According to r2SCAN with spin–orbit coupling, RbCrO3Cl (P21/c) has a valence-band spin-splitting energy of 0.00 meV, a valence-band spin-splitting strength α_v of 0.00 eV Å, a spin splitting of the conduction band of 0.00 meV and a spin-splitting strength α in the conduction band of 0.00 eV Å.
According to r2SCAN with spin–orbit coupling, Na2LiGaBr4 (Imma) has a valence-band spin-splitting energy of 0.00 meV, a valence-band spin-splitting strength α_v of 0.00 eV Å, a spin splitting of the conduction band of 0.00 meV and a spin-splitting strength α in the conduction band of 0.00 eV Å.
At the r2SCAN with spin–orbit coupling level, K2CdGe2O6 (C2221) shows a valence-band spin-splitting energy of 0.00 meV and a spin splitting of the conduction band of 0.00 meV.
At the r2SCAN with spin–orbit coupling level, Fr2H2Se (C2/c) shows a valence-band spin-splitting energy of 0.00 meV, a valence-band spin-splitting strength α_v of 0.00 eV Å, a spin splitting of the conduction band of 0.00 meV and a spin-splitting strength α in the conduction band of 0.00 eV Å.
At the r2SCAN with spin–orbit coupling level, RbLi(NH2)2 (Pnma) shows a valence-band spin-splitting energy of 0.00 meV, a valence-band spin-splitting strength α_v of 0.00 eV Å, a spin splitting of the conduction band of 0.00 meV and a spin-splitting strength α in the conduction band of 0.00 eV Å.
At the r2SCAN with spin–orbit coupling level, NaBi2PaS6 (R3) shows a valence-band spin-splitting energy of 13 meV, a valence-band spin-splitting strength α_v of 0.26 eV Å, a spin splitting of the conduction band of 270 meV and a spin-splitting strength α in the conduction band of 1.3 eV Å.
According to r2SCAN with spin–orbit coupling, NaAsS2 (P21/c) has a valence-band spin-splitting energy of 0.00 meV, a valence-band spin-splitting strength α_v of 0.00 eV Å, a spin splitting of the conduction band of 0.00 meV and a spin-splitting strength α in the conduction band of 0.00 eV Å.
At the r2SCAN with spin–orbit coupling level, C12H6O4·2H2O (P-1) shows a valence-band spin-splitting energy of 0.00 meV, a valence-band spin-splitting strength α_v of 0.00 eV Å, a spin splitting of the conduction band of 0.00 meV and a spin-splitting strength α in the conduction band of 0.00 eV Å.
At the r2SCAN with spin–orbit coupling level, CsNaNbOF5 (Pbcn) shows a valence-band spin-splitting energy of 0.00 meV, a valence-band spin-splitting strength α_v of 0.00 eV Å, a spin splitting of the conduction band of 0.00 meV and a spin-splitting strength α in the conduction band of 0.00 eV Å.
According to r2SCAN with spin–orbit coupling, ternary skutterudite Ge3Ir2S3 (R-3) has a valence-band spin-splitting energy of 0.00 meV, a valence-band spin-splitting strength α_v of 0.00 eV Å, a spin splitting of the conduction band of 0.00 meV and a spin-splitting strength α in the conduction band of 0.00 eV Å.
According to r2SCAN with spin–orbit coupling, Pb9TiO11 (P4) has a valence-band spin-splitting energy of 0.00 meV, a valence-band spin-splitting strength α_v of 0.06 eV Å, a spin splitting of the conduction band of 13 meV and a spin-splitting strength α in the conduction band of 0.31 eV Å.
At the r2SCAN with spin–orbit coupling level, Na2Pb3Br8 (C2/m) shows a valence-band spin-splitting energy of 0.00 meV, a valence-band spin-splitting strength α_v of 0.00 eV Å, a spin splitting of the conduction band of 0.00 meV and a spin-splitting strength α in the conduction band of 0.00 eV Å.
According to r2SCAN with spin–orbit coupling, MgSeO3 (Pnma) has a valence-band spin-splitting energy of 0.00 meV, a valence-band spin-splitting strength α_v of 0.00 eV Å, a spin splitting of the conduction band of 0.00 meV and a spin-splitting strength α in the conduction band of 0.00 eV Å.
According to r2SCAN with spin–orbit coupling, CsNa3I4 (Cmmm) has a valence-band spin-splitting energy of 0.00 meV, a valence-band spin-splitting strength α_v of 0.00 eV Å, a spin splitting of the conduction band of 0.00 meV and a spin-splitting strength α in the conduction band of 0.00 eV Å.
At the r2SCAN with spin–orbit coupling level, C11H14N4O5 (P-1) shows a valence-band spin-splitting energy of 0.00 meV, a valence-band spin-splitting strength α_v of 0.00 eV Å, a spin splitting of the conduction band of 0.00 meV and a spin-splitting strength α in the conduction band of 0.00 eV Å.
According to r2SCAN with spin–orbit coupling, GeSCl (Cm) has a valence-band spin-splitting energy of 11 meV and a spin splitting of the conduction band of 0.00 meV.